DFT results

When N_O in amorphous In-Ga oxide (In:Ga = 3:1) (oxygen position formerly bound to gallium (1.82 Å) and indium (2.23, 2.24 Å), electron chemical potential at the CBM, atomic references ½N$_{2}$ and ½O$_{2}$) is calculated with HISS (remark: a learned potential made the glass; not checked against measurements, and a related check on crystals missed; one site in one model), the formation energy (charge +1) is 5.46 eV and the formation energy (charge -1) is 3.77 eV.